First-principles data

Task: estimate the DFT-HSE06 result for Ca on Zr's site in monoclinic ZrO2 (P21/c) (charge -1, spin 1/2, about C1 symmetry, nucleus: Ca with 7 O at 2.21 to 2.42 Å, part of the defect, 2.28 Å from the atom with the most spin) (remark: this charge is never the stable one; the isotropic part lacks core polarization).
Answer: principal ⁴³Ca hyperfine value (smallest in size) 2.46 MHz, principal ⁴³Ca hyperfine value (middle in size) 2.74 MHz and principal ⁴³Ca hyperfine value (largest in size) 2.88 MHz

Task: estimate the DFT-HSE06 result for the Ca–Fe complex (Ca_{Ga}–Fe_{Ga}) in beta-gallium oxide (C2/m) (charge +1, spin 3/2, on the Ga site with 6 O at a mean 2.00 Å and the Ga site with 6 O at a mean 2.00 Å, about C1 symmetry, nucleus: Ca with 6 O at 2.14 to 2.35 Å, part of the defect, 3.13 Å from the atom with the most spin) (remark: the ground state is unsure; the isotropic part lacks core polarization).
Answer: principal ⁴³Ca hyperfine value (smallest in size) -1.56 MHz, principal ⁴³Ca hyperfine value (middle in size) -1.69 MHz and principal ⁴³Ca hyperfine value (largest in size) -3.11 MHz

Q: What does DFT-HSE06 give for the Ca–Si complex (Ca_{Al}–Si_{Al}) in corundum (alumina) (charge +1, spin 1/2, about C1 symmetry, nucleus: Ca with 6 O at 2.06 to 2.36 Å, part of the defect, 4.07 Å from the atom with the most spin) (remark: the isotropic part lacks core polarization)?
A: The principal ⁴³Ca hyperfine value (smallest in size) is -8.64 MHz, the principal ⁴³Ca hyperfine value (middle in size) is -8.65 MHz and the principal ⁴³Ca hyperfine value (largest in size) is -19.1 MHz.